Simulation summary

Calculations on a Zn atom (bonded to 4 O; to 5 O without the defect; 2.38 Å from the defect) at an O vacancy (charge +2; the missing O was bonded to 1 In, 1 Ga and 2 Zn; nearest metals Zn at 2.4 Å, Zn at 2.4 Å, Ga at 2.6 Å, Zn at 3.3 Å and Ga at 3.4 Å) in amorphous multicomponent oxide with In, Ga and Zn cations in a mole ratio of 1:1:2 with DFT (r2SCAN) (remark: such values missed their lab check; a learned potential made the glass; includes a lasting rearrangement of the glass) yield a nuclear quadrupole coupling constant C_Q of ⁶⁷Zn of -23.0 MHz and an EFG tensor asymmetry of 0.20.
Calculations on a Zn atom (bonded to 5 O; 3.31 Å from the defect) at an O vacancy holding one H (charge +1; as H on metal; the missing O was bonded to 1 In, 1 Ga and 2 Zn; nearest metals Ga at 1.9 Å, Zn at 2.0 Å, In at 2.5 Å, Zn at 2.6 Å and Zn at 3.3 Å) in amorphous multicomponent oxide with In, Ga and Zn cations in a mole ratio of 1:1:4 with DFT (r2SCAN) (remark: such values missed their lab check; a learned potential made the glass) yield a nuclear quadrupole coupling constant C_Q of ⁶⁷Zn of 26.0 MHz and an EFG tensor asymmetry of 0.88.
Calculations on a Zn atom (bonded to 4 O; 3.35 Å from the defect) at interstitial H (charge -1; as H on metal; nearest metals Zn at 1.6 Å, Ga at 2.4 Å, Ga at 2.6 Å, Zn at 3.3 Å and Zn at 3.4 Å) in amorphous InGaZnO4 (cooled at 270 K/ps) with LAK on r2SCAN geometries (remark: such values missed their lab check; a learned potential made the glass; usually not the lowest form at this charge; includes a lasting rearrangement of the glass) yield a nuclear quadrupole coupling constant C_Q of ⁶⁷Zn of 22.1 MHz.
With LAK on r2SCAN geometries, we obtain for a Zn atom (bonded to 4 O; 3.61 Å from the defect) at interstitial H (charge -1; as H on metal; nearest metals Zn at 1.7 Å, In at 2.0 Å, Ga at 2.9 Å, Zn at 2.9 Å and Zn at 3.2 Å) in amorphous multicomponent oxide with In, Ga and Zn cations in a mole ratio of 3:1:2 (remark: such values missed their lab check; a learned potential made the glass; usually not the lowest form at this charge) a nuclear quadrupole coupling constant C_Q of ⁶⁷Zn of -25.7 MHz.
Calculations on a Zn atom (bonded to 4 O at 1.89 to 2.07 Å) in amorphous multicomponent oxide with In, Ga and Zn cations in a mole ratio of 5:1:6 (pristine, quenched model 2) with HSE06 on r2SCAN geometries (remark: such values missed their lab check; a learned potential made the glass) yield a nuclear quadrupole coupling constant C_Q of ⁶⁷Zn of 34.9 MHz.
With r2SCAN with semicore states, we obtain for a Zn atom (bonded to 4 O at 1.91 to 2.05 Å) in amorphous multicomponent oxide with In, Ga and Zn cations in a mole ratio of 2:1:1 (pristine, quenched model 4) (remark: such values missed their lab check; a learned potential made the glass) a nuclear quadrupole coupling constant C_Q of ⁶⁷Zn of 32.4 MHz.
With DFT (r2SCAN), we obtain for a Zn atom (bonded to 5 O; 3.68 Å from the defect) at an O vacancy (charge 0; the missing O was bonded to 4 In; nearest metals In at 1.8 Å, In at 2.0 Å, In at 2.8 Å, In at 2.8 Å and In at 3.7 Å) in amorphous indium-zinc oxide (5:1 In:Zn) (remark: such values missed their lab check; a learned potential made the glass; the structure isn't a minimum in HSE06; it may ionize in a larger cell; includes a lasting rearrangement of the glass) a nuclear quadrupole coupling constant C_Q of ⁶⁷Zn of -27.4 MHz and an EFG tensor asymmetry of 0.71.
Calculations on a Zn atom (bonded to 4 O at 1.92 to 2.13 Å) (the lower in coupling of 2 such) in amorphous multicomponent oxide with In, Ga and Zn cations in a mole ratio of 2:1:3 (pristine, quenched model 2) with r2SCAN with semicore states (remark: such values missed their lab check; a learned potential made the glass; the sign means little, as η is near 1) yield a nuclear quadrupole coupling constant C_Q of ⁶⁷Zn of 26.3 MHz.
Calculations on a Zn atom (neighbours O at 2.00, 2.03 and 2.04 Å; H at 1.70 Å; nearest metal Zn at 3.08 Å; 1.7 Å from the defect) at an O vacancy holding two H (charge 0; as two H on metals; the missing O was bonded to 1 In and 3 Zn; nearest metals Zn at 1.9 Å, Zn at 2.1 Å, In at 2.1 Å, Zn at 2.8 Å and Zn at 3.3 Å) in amorphous In-Ga-Zn oxide (In:Ga:Zn = 3:1:1) with HSE06 on r2SCAN geometries (remark: such values missed their lab check; a learned potential made the glass) yield a nuclear quadrupole coupling constant C_Q of ⁶⁷Zn of -14.9 MHz and an EFG tensor asymmetry of 0.52.
Calculations on a Zn atom (bonded to 4 O; 3.42 Å from the defect) at an O vacancy holding one H (charge +1; as H on metal; the missing O was bonded to 1 In, 1 Ga and 1 Zn; nearest metals Ga at 1.7 Å, Zn at 1.9 Å, In at 2.9 Å, Zn at 3.5 Å and Ga at 3.5 Å) in amorphous multicomponent oxide with In, Ga and Zn cations in a mole ratio of 1:2:1 with HSE06 on r2SCAN geometries (remark: such values missed their lab check; a learned potential made the glass; includes a lasting rearrangement of the glass) yield a nuclear quadrupole coupling constant C_Q of ⁶⁷Zn of 19.4 MHz.
Calculations on a Zn atom (bonded to 5 O; 3.86 Å from the defect) at an O vacancy holding two H (charge 0; as two H on metals; the missing O was bonded to 3 In and 1 Ga; nearest metals Ga at 1.9 Å, In at 2.3 Å, In at 2.3 Å, In at 2.4 Å and In at 3.5 Å) in amorphous multicomponent oxide with In, Ga and Zn cations in a mole ratio of 5:1:3 with DFT (r2SCAN) (remark: such values missed their lab check; a learned potential made the glass) yield a nuclear quadrupole coupling constant C_Q of ⁶⁷Zn of -6.9 MHz and an EFG tensor asymmetry of 0.84.
With LAK on r2SCAN geometries, we obtain for a Zn atom (with a share of the trapped electrons; neighbours O at 1.96, 1.99 and 2.30 Å; nearest metal Zn at 2.42 Å; 3.77 Å from the defect) at interstitial H (charge -1; as a hydroxyl; nearest metals Zn at 2.6 Å, In at 2.7 Å, In at 2.7 Å, In at 2.8 Å and Zn at 3.0 Å) in amorphous multicomponent oxide with In, Ga and Zn cations in a mole ratio of 2:1:2 (remark: such values missed their lab check; a learned potential made the glass; metals trap two of the electrons, and in HSE06 such forms are almost never as stable as charge +1; includes a lasting rearrangement of the glass) a nuclear quadrupole coupling constant C_Q of ⁶⁷Zn of 29.2 MHz and an EFG tensor asymmetry of 0.45.
With LAK on r2SCAN geometries, we obtain for a Zn atom (bonded to 4 O; 3.80 Å from the defect) at interstitial H (charge -1; as H on metal; nearest metals Ga at 1.6 Å, Zn at 2.0 Å, Zn at 2.1 Å, Zn at 3.2 Å and Zn at 3.3 Å) in amorphous multicomponent oxide with In, Ga and Zn cations in a mole ratio of 1:3:6 (remark: such values missed their lab check; a learned potential made the glass; usually not the lowest form at this charge) a nuclear quadrupole coupling constant C_Q of ⁶⁷Zn of 16.8 MHz.
With LAK on r2SCAN geometries, we obtain for a Zn atom (bonded to 4 O; 2.63 Å from the defect) at interstitial H (charge -1; as a hydroxyl; nearest metals Zn at 2.4 Å, Zn at 2.4 Å, Ga at 2.5 Å, Zn at 2.6 Å and Ga at 2.8 Å) in amorphous In-Ga-Zn oxide (In:Ga:Zn = 4:2:3) (remark: such values missed their lab check; a learned potential made the glass; it may ionize in a larger cell; metals trap two of the electrons, and in HSE06 such forms are almost never as stable as charge +1) a nuclear quadrupole coupling constant C_Q of ⁶⁷Zn of -25.9 MHz.
Calculations on a Zn atom (with a share of the trapped electrons; neighbours O at 1.98, 2.01 and 2.01 Å; nearest metal Zn at 2.45 Å; 2.57 Å from the defect) at interstitial H (charge -1; as a hydroxyl; nearest metals Zn at 2.3 Å, Zn at 2.5 Å, Zn at 2.6 Å, In at 2.7 Å and Zn at 3.0 Å) in amorphous indium-zinc oxide (1:3 In:Zn) with DFT (r2SCAN) (remark: such values missed their lab check; a learned potential made the glass; it may ionize in a larger cell; metals trap two of the electrons, and in HSE06 such forms are almost never as stable as charge +1) yield a nuclear quadrupole coupling constant C_Q of ⁶⁷Zn of -11.7 MHz and an EFG tensor asymmetry of 0.49.
With LAK on r2SCAN geometries, we obtain for a Zn atom (neighbours O at 1.91, 1.94 and 1.95 Å; H at 1.70 Å; nearest metal In at 2.87 Å; 1.7 Å from the defect) at an O vacancy holding one H (charge -1; as H on metal; the missing O was bonded to 2 In and 2 Zn; nearest metals Zn at 1.9 Å, Zn at 2.0 Å, In at 2.2 Å, In at 2.4 Å and Zn at 3.3 Å) in amorphous In-Zn oxide (In:Zn = 1:2) (remark: such values missed their lab check; a learned potential made the glass; it may ionize in a larger cell; metals trap two of the electrons, and in HSE06 such forms are almost never as stable as charge +1) a nuclear quadrupole coupling constant C_Q of ⁶⁷Zn of -16.3 MHz and an EFG tensor asymmetry of 0.61.